Computed values

the reaction Ir(C2H4)2(acac)* → Ir(C2H4)2* + acac* on Ir(211) precovered with 7.7 O per nm² (1.82 nm² cell, acac: acetylacetonate) was studied in rev-vdW-DF2 (remark: this method missed its lab check on clean surfaces' barriers; the barrier may be too high, as the path starts above the reactants' lowest state; only an estimate, as no saddle converged), where its activation barrier from the adsorbed reactant equals 1.73 eV, its energy of the transition state relative to the gas-phase reactant equals -0.43 eV and its energy of the transition state less that on the clean surface, both relative to the gas equals 2.73 eV.

The (La_Zr + Y_Zr) complex in monoclinic ZrO2 [P21/c, #14] (in the q = 0 charge state) was studied in r2SCAN meta-GGA (remark: such values missed their lab check, which had only other elements), where its initial-state Zr 3d binding-energy shift from the perfect crystal (one atom 3.0 Å from the defect's centre) equals -0.10 eV and its initial-state Zr 3d binding-energy shift from the perfect crystal (one atom 4.7 Å from the defect's centre) equals 0.25 eV.

Gold diffusion via vacancies in Nb2N [P-31m, #162] (substituting for Nb, as a complex with a vacant Nb site) was studied in optB86b-vdW on r²SCAN geometries (remark: the same calculation in r2SCAN missed its lab check), where its activation energy of diffusion at a fixed vacancy concentration equals 2.84 eV.

An O atom (bonded to 2 In and 1 Ga at 1.81 to 2.10 Å) in amorphous oxide with a metal composition of In:Ga:Zn = 3:1:1 (pristine, quenched model 8) was studied in LAK on r²SCAN geometries (remark: such values missed their lab check; a learned potential made the glass), where its quadrupole coupling C_Q of ¹⁷O equals 5.74 MHz.